Simulation summary

compound; case; theory; remark; net spin polarization N↑ − N↓ in charge state -1 [μB]; shortest bond length of the C atom, to O, charge state -1 [angstrom]; IAO atomic charge of C for the defect in charge state -1 [e]; Hirshfeld spin moment of the C atom carrying the most spin, charge state -1 [μB]
interstitial C near the interface of SiO2 on 4H-SiC(11-20); 0.7 Å into the amorphous SiO2 from interface 2, bonded to 1 C + 1 O at charge +2, bonded to 1 C + 1 O + 1 Si at charge -2; HSE; one site in one model; 1; 1.339; -0.14; 0.47